AlH(CH3)2 + TiCl4 → AlH(CH3)Cl + Ti(CH3)Cl3 TS (ligand exchange, gas phase), reaction path with 2S+1 = 1
functional: ωB97X-D3(BJ)
magnitude of the imaginary frequency: 34 cm-1
total Hirshfeld charge on the first reactant's atoms: 0.14 e

transition state of the gas-phase silylation Ir(cod)Cp + SiH4 → Ir(SiH3)(cod) + CpH, singlet path, step 2 of 2; cod: 1,5-cyclooctadiene
functional: ωB97X-D3(BJ)
magnitude of the imaginary frequency: 748 cm-1
Ir-H distance (additional bond between the two reactants): 1.71 Å
Ir-H Mayer bond order (additional bond between the two reactants): 0.49
total Hirshfeld charge on the first reactant's atoms: 0.15 e

transition state for conversion of RhF6 and CH3OH into Rh(CH3O)F5 and HF by homogeneous vapor-phase protonolysis, S = 1/2 pathway
functional: ωB97X-D3(BJ)
remark: spin-contaminated
magnitude of the imaginary frequency: 183 cm-1
total Hirshfeld charge on the first reactant's atoms: -0.41 e
net spin population on the first reactant's atoms: -0.05

transition state for the insertion reaction AlF3 + SiHCl → Al(SiHClF)F2 in the gas phase, reaction path with 2S+1 = 1
functional: ωB97X-D3(BJ)
magnitude of the imaginary frequency: 44 cm-1
total Hirshfeld charge on the first reactant's atoms: -0.37 e